First-principles data

orthorhombic RbP4N7 (space group No. 62) / DFT-r2SCAN / distance to the next valence band 0.00 eV